Calculated properties

crystal & symmetry & theory & remark & net magnetization [μB/atom] \\
\hline
Hf$_{2}$CaO$_{5}$ & No. 14 & HSE06 & - & 0.00 \\
Ga$_{2}$CoCr & No. 14 & r2SCAN & - & 0.00 \\
Ti$_{2}$Cu$_{2}$Gd$_{2}$Ba$_{2}$O$_{11}$ & No. 26 & r2SCAN+U & the magnetic order is undecided & 0.00 \\
ZnB4P4 & R3m & r2SCAN & - & 0.00 \\
MgTl$_{2}$GeSe$_{4}$ & No. 15 & r2SCAN+rVV10 & - & 0.00 \\
HfSbTe & Immm & r2SCAN & - & 0.00 \\
NaF$_{3}$ & No. 165 & r2SCAN & - & 0.00 \\
ZnLi$_{5}$Si$_{2}$ & No. 122 & r2SCAN & - & 0.00 \\
ReZnSr$_{2}$O$_{6}$ & No. 87 & r2SCAN & - & 0.10 \\
BeKN & No. 139 & r2SCAN & - & 0.00 \\
SiPN$_{3}$ & No. 9 & r2SCAN & - & 0.00 \\
Ta$_{5}$HfC$_{5}$ & No. 12 & r2SCAN & - & 0.00 \\
MgGe3P2 & I-4m2 & r2SCAN & - & 0.00 \\
tetragonal HgGa2GeAs4 & I-42m, tetragonal & r2SCAN+rVV10 & - & 0.00 \\
Sr2LaGeN & Pnma & r2SCAN & - & 0.00 \\
CuLi$_{3}$S$_{8}$ & No. 12 & r2SCAN & - & 0.00 \\
GaAl2As3 & Imm2 & r2SCAN & - & 0.00 \\
Ge4Se3S & R3m & r2SCAN & - & 0.00 \\
rock-salt PbSe & - & r2SCAN+rVV10 & - & 0.00 \\
Ir$_{2}$Tb$_{2}$Li & No. 71 & r2SCAN+rVV10 & 4f moments left out & 0.00 \\
HgAgBa$_{4}$SiSb & No. 123 & r2SCAN+rVV10 & - & 0.00 \\
AuLiGe$_{2}$Cl$_{6}$ & No. 148 & r2SCAN & - & 0.00 \\
Hg2SiSe4 & Pc & r2SCAN+rVV10 & - & 0.00 \\
Ag$_{4}$NiMgSr$_{6}$ & No. 38 & r2SCAN & - & 0.00 \\